{"formula": "alpha-quartz germania", "sg": "P3121, no. 152", "case": "Si–Y defect pair (Si_Ge–Y_Ge), charge 0, spin 1/2, about C1 symmetry, nucleus: Si with 4 O at 1.58 to 1.64 Å, part of the defect, 3.66 Å from the atom with the most spin", "xc": "r²SCAN on HSE06 geometries", "remark": "a lower, rearranged state exists; the isotropic part lacks core polarization", "isotropic hyperfine constant a(²⁹Si) [MHz]": 0.84, "b(²⁹Si) (A∥ = a + 2b) [MHz]": -0.29}
{"formula": "diamond cubic Si", "sg": "Fd-3m", "case": "Bi on Si's site next to a vacancy of Si, charge +1, spin 1, about Cs symmetry, nucleus: Si with 3 Si at 2.34 to 2.36 Å and 1 Bi at 2.74 Å, 4.5 Å from the atom with the most spin, mean of 2 alike", "xc": "HSE06", "remark": "the ground state is unsure; the isotropic part lacks core polarization", "isotropic hyperfine constant a(²⁹Si) [MHz]": -29.0, "b(²⁹Si) (A∥ = a + 2b) [MHz]": -7.14}
{"formula": "quartz (silicon dioxide)", "sg": "P3221, no. 154", "case": "S–H defect pair (S_O–H_i), charge 0, spin 1/2, about C1 symmetry, nucleus: Si with 3 O at 1.60 to 1.61 Å and 1 S at 2.08 Å, 2.91 Å from the atom with the most spin", "xc": "DD-PBE0 on HSE06 geometries", "remark": "this charge is never the stable one; the isotropic part lacks core polarization", "isotropic hyperfine constant a(²⁹Si) [MHz]": -7.34, "b(²⁹Si) (A∥ = a + 2b) [MHz]": -1.72}
{"formula": "4H-silicon carbide", "case": "B–F defect pair (B_Si–F_i), 4H polytype, charge -1, spin 1/2, on the quasi-cubic site of Si, about C1 symmetry, nucleus: Si with 4 C at 1.80 to 1.91 Å, 1.8 Å from the atom with the most spin", "xc": "HSE06", "remark": "this charge is never the stable one; the isotropic part lacks core polarization", "isotropic hyperfine constant a(²⁹Si) [MHz]": -7.70, "b(²⁹Si) (A∥ = a + 2b) [MHz]": -2.63}
{"formula": "beta-silicon nitride", "case": "Pd-for-Si substitution (Pd_Si), charge -1, spin 3/2, about Cs symmetry, nucleus: Si with 4 N at 1.68 to 1.74 Å, 3.09 Å from the atom with the most spin", "xc": "HSE06", "remark": "the ground state is unsure; the isotropic part lacks core polarization", "isotropic hyperfine constant a(²⁹Si) [MHz]": 2.19, "b(²⁹Si) (A∥ = a + 2b) [MHz]": -0.43}
{"formula": "zinc blende Si0.5Ge0.5", "case": "W interstitial defect (W_i), an ordered alloy, charge +1, spin 1/2, about C3v symmetry, nucleus: Si with 4 Ge at 2.40 to 2.51 Å and 1 W at 2.44 Å, 2.44 Å from the atom with the most spin, mean of 3 alike", "xc": "PBEsol on HSE06 geometries", "remark": "sensitive to the k-mesh; the isotropic part lacks core polarization", "isotropic hyperfine constant a(²⁹Si) [MHz]": -2.40, "b(²⁹Si) (A∥ = a + 2b) [MHz]": -1.19}
{"formula": "zirconium orthosilicate", "sg": "I41/amd, no. 141", "case": "P–P defect pair (P_Si–P_Si), charge +1, spin 1/2, about Cs symmetry, nucleus: Si with 4 O at 1.61 to 1.63 Å, 3.65 Å from the atom with the most spin, mean of 2 alike", "xc": "PBEsol on HSE06 geometries", "remark": "this charge is never the stable one; the isotropic part lacks core polarization", "isotropic hyperfine constant a(²⁹Si) [MHz]": -0.52, "b(²⁹Si) (A∥ = a + 2b) [MHz]": -0.58}
{"formula": "zircon-type hafnium orthosilicate", "case": "Si–Y defect pair (Si_Hf–Y_Hf), charge -2, spin 1/2, about C1 symmetry, nucleus: Si with 3 O at 1.70 to 1.75 Å, part of the defect and with the most spin", "xc": "DD-PBE0 on HSE06 geometries", "remark": "the isotropic part lacks core polarization", "isotropic hyperfine constant a(²⁹Si) [MHz]": -2473, "b(²⁹Si) (A∥ = a + 2b) [MHz]": -53.6}
{"formula": "Si2N2O", "sg": "Cmc21", "case": "C on N's site next to N on O's site, charge +1, spin 1/2, about C1 symmetry, nucleus: Si with 3 N at 1.65 to 1.71 Å and 1 C at 1.83 Å, 1.71 Å from the atom with the most spin", "xc": "DD-PBE0 on HSE06 geometries", "remark": "the isotropic part lacks core polarization", "isotropic hyperfine constant a(²⁹Si) [MHz]": 15.8, "b(²⁹Si) (A∥ = a + 2b) [MHz]": -7.83}
{"formula": "monoclinic zirconium dioxide", "sg": "P21/c, no. 14", "case": "Si–O defect pair (Si_Zr–O_i), charge -1, spin 1/2, about C1 symmetry, nucleus: Si with 4 O at 1.63 to 1.65 Å, part of the defect, 1.63 Å from the atom with the most spin", "xc": "DD-PBE0 on HSE06 geometries", "remark": "this charge is never the stable one; the isotropic part lacks core polarization", "isotropic hyperfine constant a(²⁹Si) [MHz]": 7.51, "b(²⁹Si) (A∥ = a + 2b) [MHz]": -2.25}
{"formula": "c-boron nitride", "case": "Si–vacancy defect pair (Si_B–V_B), charge +1, spin 3/2, about Cs symmetry, nucleus: Si with 4 N at 1.65 to 1.71 Å, part of the defect, 4.03 Å from the atom with the most spin", "xc": "DD-PBE0 on HSE06 geometries", "remark": "the isotropic part lacks core polarization", "isotropic hyperfine constant a(²⁹Si) [MHz]": 3.65, "b(²⁹Si) (A∥ = a + 2b) [MHz]": -0.35}